Calculated properties

Task: estimate the r2SCAN+rVV10 result for the reaction PhNMe2 → C8H10N* + H* (by C-H scission; PhNMe2 = N,N-dimethylaniline) on bare W(110) (1.13 nm² cell).
Answer: Bader charge of the reacting C atom at the transition state 0.10 e and Bader charge of the reacting H atom at the transition state -0.09 e

Q: What does r2SCAN+rVV10 give for the reaction Mo(CO)6 → Mo(CO)5* + CO* at a full inhibitor layer of 1,3-dimethylimidazol-2-ylidene (bound by IMe → C5H7N2* + ½ H2; 2.6 per nm²) on bare Mo(110) (1.54 nm² cell) (remark: an unconfirmed saddle; the inhibitors move aside, over an unknown barrier)?
A: The Bader charge of the reacting C atom at the transition state is 0.20 e.

Q: What does r2SCAN+rVV10 give for the reaction toluidine → C7H8N* + H* (by C-H scission; toluidine = p-toluidine) on clean Ru(0001) surface (1.01 nm² surface unit cell)?
A: The Bader charge of the reacting C atom at the transition state is -0.11 e and the Bader charge of the reacting H atom at the transition state is -0.02 e.

Task: estimate the r2SCAN+rVV10 result for the reaction [C2H2O2]H* + RuO4 → [C2H2O2]ORuO2(OH)* at a full inhibitor layer of acetic acid (bound by AcOH + OH* → C2H3O2* + H2O; 3.4 per nm²) on amorphous SiO2 with 4.1 OH per nm² (1.45 nm² cell) (remark: one patch of a glass that a learned potential made; the slab has a lower form).
Answer: Bader charge of the reacting C atom at the transition state -0.09 e and Bader charge of the reacting H atom at the transition state 0.46 e